{"formula": "Ag₂MnCr₂S₆(110) surface", "sg": "C2/m, monoclinic", "case": "10.1 Å thick layer", "xc": "PBEsol+SOC", "net magnetic moment μ [μB/atom]": 0.82}
{"formula": "Y2CoAg", "sg": "P4/mmm", "case": "(110) surface, 9.5 Å film", "xc": "HSE06 hybrid DFT", "net magnetic moment μ [μB/atom]": 0.24}
{"formula": "EuNiSi2", "sg": "Cmcm", "case": "(001) surface, 4.0 Å film", "xc": "r2SCAN meta-GGA", "remark": "not the ground state", "net magnetic moment μ [μB/atom]": 1.86}
{"formula": "MoInO₄(010) surface", "sg": "Cmmm, orthorhombic", "case": "13.6 Å thick layer", "xc": "HSE06 hybrid DFT", "net magnetic moment μ [μB/atom]": 0.17}
{"formula": "Co₂Pt₃Ni", "sg": "P1, triclinic", "xc": "HSE06 hybrid DFT", "net magnetic moment μ [μB/atom]": 1.00}
{"formula": "Co5Pd", "sg": "P-3m1", "xc": "DFT-LDA", "net magnetic moment μ [μB/atom]": 1.42}
{"formula": "MnFe₃Co₂", "sg": "Cmmm, orthorhombic", "xc": "r2SCAN meta-GGA", "net magnetic moment μ [μB/atom]": 2.47}
{"formula": "Sr₂CoPtO₆(100) surface", "sg": "I4/m, tetragonal", "case": "7.9 Å thick layer", "xc": "HSE06 hybrid DFT", "net magnetic moment μ [μB/atom]": 0.37}
{"formula": "USbTe(100) surface", "sg": "P4/nmm, tetragonal", "case": "6.4 Å thick layer", "xc": "GGA-PBEsol", "net magnetic moment μ [μB/atom]": 0.78}
{"formula": "CsGdTe4", "sg": "P4/nbm", "xc": "GGA-PBEsol", "net magnetic moment μ [μB/atom]": 1.16}
{"formula": "Fe2PtNi", "sg": "I-4m2", "case": "(100) surface, 3.7 Å film", "xc": "HSEsol", "net magnetic moment μ [μB/atom]": 2.11}
{"formula": "Mg₃VRh₄(110) surface", "sg": "P4/mmm, tetragonal", "case": "8.6 Å thick layer", "xc": "r2SCAN meta-GGA", "net magnetic moment μ [μB/atom]": 0.09}
{"formula": "TiMnRhGe(110) surface", "sg": "F4̄3m, cubic", "case": "8.4 Å thick layer", "xc": "GGA-PBEsol", "net magnetic moment μ [μB/atom]": 0.30}
{"formula": "TiAlIr₂Co₈", "sg": "P4̄m2, tetragonal", "xc": "DFT-LDA", "net magnetic moment μ [μB/atom]": 1.07}
{"formula": "PrAgSb₂(100) surface", "sg": "P4/nmm, tetragonal", "case": "4.3 Å thick layer", "xc": "MS-PBEl", "net magnetic moment μ [μB/atom]": 0.61}
{"formula": "MnCoGe(101̄0) surface", "sg": "P6₃/mmc, hexagonal", "case": "13.9 Å thick layer", "xc": "GGA-PBEsol", "net magnetic moment μ [μB/atom]": 1.04}